Q: What does DFT (PBEsol) give for the ordered Ta0.5Nb0.5P (010) surface (Pmm2) (5.0 Å thick layer)?
A: The average DOS within approximately ±0.2 eV of the Fermi level is 0.886 states/eV per atom.

Q: What does r2SCAN meta-GGA give for the (100) surface of yttrium rhodium germanide YRh2Ge2 (I4/mmm) (4.1 Å thick layer)?
A: The mean nearest-neighbour (NN) spacing is 2.467 Å, the slab thickness between the outermost nuclei is 2.768 Å and the shortest interatomic distance is 2.385 Å.

Q: What does r2SCAN meta-GGA give for the CrB-type CaSi (001) surface (3.9 Å thick layer)?
A: The E_vac − EF is 2.83 eV.

Q: What does DFT (PBEsol) give for the manganese cobalt iron oxide MnCoFe4O8 (F-43m)?
A: The volume is 9.4 Å3/atom.

Task: estimate the r2SCAN meta-GGA result for an oxygen-on-nitrogen substitution in Li3N-type Na3N (x_O = 12.5%).
Answer: average DOS within approximately ±0.4 eV of the Fermi level 0.078 states/eV per atom

Q: What does PET-OMat-S+D3(BJ) (machine-learned potential) give for InGa3TeSe3 (P3m1)?
A: The bulk modulus is 28 GPa.

Task: estimate the HSE06@PBE result for rutile GeO2.
Answer: calculated lowest direct bandgap 3.315 eV
In experiments on it, the band gap is 4.68 eV (rutile).

Task: estimate the PBE+D3(BJ) result for Sb substituting for Mo in WMoS3Se (P3m1) (1 in 4).
Answer: substitution energy 5.35 eV